Calculated properties

We ran LDA on Zr$_4$CN$_3$ in R-3m (under +4.5% shear between [0001] and [1-100]) and found that its density of states N(E) averaged over approximately E$_F$ ± 0.2 eV is 0.297 states/eV per atom.
When TiYO in P4/nmm (keeping the ScTiO lattice) is calculated with rVV10, the density of states N(E) averaged over approximately E$_F$ ± 0.2 eV is 0.882 states/eV per atom.